{"formula": "Co4TaW", "sg": "No. 187", "xc": "PBEsol", "DOS near EF (about ±0.4 eV) [states/eV per atom]": 1.464}
{"formula": "LiSb2", "sg": "Pa-3", "xc": "revTPSS", "cell volume per atom [Å3/atom]": 23.2}
{"formula": "LiMgPtSn", "sg": "F-43m", "xc": "PBE", "compression modulus [GPa]": 89}
{"formula": "NaNdO2", "sg": "No. 141", "case": "with the lattice vectors of NaGdO2", "xc": "PBE", "magnetic moment per atom [μB per atom]": 0.75}